Simulation summary

formula  space group  method  result
LaCeCu2Sn2  P-6m2  MACE-MPA-0 (machine-learned potential)  arithmetic mean of the Voigt and Reuss shear moduli 35.29 GPa; VRH Young's modulus 88.07 GPa; C<sub>11</sub> 135.4 GPa; C<sub>12</sub> 42.47 GPa; C<sub>13</sub> 44.67 GPa; C<sub>33</sub> 52.35 GPa
VCu3  Pm-3m  MACE-MPA-0 (machine-learned potential)  arithmetic mean of the Voigt and Reuss shear moduli 43.02 GPa; VRH Young's modulus 115.6 GPa; C<sub>11</sub> 142.8 GPa; C<sub>12</sub> 113.9 GPa; C<sub>44</sub> 85.77 GPa; Poisson's ratio (Hill) 0.344
SrGeS2  P4/mmm  PET-OMat-S (machine-learned potential)  arithmetic mean of the Voigt and Reuss shear moduli 31.63 GPa; VRH Young's modulus 79.33 GPa; C<sub>11</sub> 94.39 GPa; C<sub>12</sub> 44.47 GPa; C<sub>13</sub> 19.37 GPa; C<sub>33</sub> 128.9 GPa
ordered Zr<sub>0.5</sub>Ti<sub>1.5</sub>B  P-1  PET-OMat-S (machine-learned potential)  arithmetic mean of the Voigt and Reuss shear moduli 77.91 GPa; VRH Young's modulus 196.0 GPa; max. Γ phonon freq. (computed cell) 730.6 cm^-1; relative energy vs. Cm ordering -28.67 meV/atom; Poisson's ratio (Hill) 0.258; longitudinal acoustic velocity (polycrystalline average) 6.870 km s⁻¹
CeK<sub>2</sub>F<sub>6</sub>  P-62m  r2SCAN  arithmetic mean of the Voigt and Reuss shear moduli 22.64 GPa; VRH Young's modulus 59.17 GPa; C<sub>11</sub> 79.85 GPa; C<sub>12</sub> 40.23 GPa; C<sub>13</sub> 24.20 GPa
ordered Mg<sub>0.5</sub>Hg<sub>0.5</sub>Se  P-4m2  PBEsol  arithmetic mean of the Voigt and Reuss shear moduli 14.52 GPa; VRH Young's modulus 39.67 GPa; C<sub>11</sub> 75.02 GPa; C<sub>12</sub> 31.59 GPa; C<sub>13</sub> 43.64 GPa
In<sub>3</sub>Na  Pm-3m  SevenNet-l3i5 (machine-learned potential)  arithmetic mean of the Voigt and Reuss shear moduli 3.31 GPa; VRH Young's modulus 9.49 GPa; C<sub>11</sub> 28.46 GPa; C<sub>12</sub> 21.73 GPa; C<sub>44</sub> 3.27 GPa; Poisson's ratio (Hill) 0.434
Au<sub>3</sub>AgNi<sub>2</sub>Cr<sub>2</sub>  Fmmm  MACE-MPA-0 (machine-learned potential)  arithmetic mean of the Voigt and Reuss shear moduli 48.27 GPa; VRH Young's modulus 129.4 GPa; Poisson's ratio (Hill) 0.340; longitudinal acoustic velocity (polycrystalline average) 4.028 km s⁻¹; v<sub>t</sub> (polycrystal) 1.982 km s⁻¹; elastic Debye temperature θ<sub>D</sub> 265.5 K
In<sub>2</sub>SrAs<sub>2</sub>  R-3m  SevenNet-l3i5 (machine-learned potential)  arithmetic mean of the Voigt and Reuss shear moduli 19.92 GPa; VRH Young's modulus 51.14 GPa; C<sub>11</sub> 72.48 GPa; C<sub>12</sub> 24.78 GPa; C<sub>13</sub> 22.57 GPa; C<sub>33</sub> 69.40 GPa
Pb<sub>4</sub>H<sub>6</sub>Cl<sub>10</sub>Si<sub>4</sub>  P-1  PET-OMat-S+D3(BJ) (machine-learned potential)  arithmetic mean of the Voigt and Reuss shear moduli 4.54 GPa; VRH Young's modulus 11.27 GPa; Poisson's ratio (Hill) 0.242
Mn<sub>4</sub>TaTi  F-43m  SevenNet-0 (machine-learned potential)  arithmetic mean of the Voigt and Reuss shear moduli 33.81 GPa; VRH Young's modulus 95.99 GPa; C<sub>11</sub> 241.8 GPa; C<sub>12</sub> 177.6 GPa; C<sub>44</sub> 35.01 GPa; Poisson's ratio (Hill) 0.420
ErZrCo2  Amm2  MACE-MPA-0 (machine-learned potential)  arithmetic mean of the Voigt and Reuss shear moduli 30.49 GPa; VRH Young's modulus 82.96 GPa; total energy with respect to the P4/mmm structure 23.47 meV/atom; Poisson's ratio (Hill) 0.361; longitudinal acoustic velocity (polycrystalline average) 3.999 km s⁻¹; v<sub>t</sub> (polycrystal) 1.867 km s⁻¹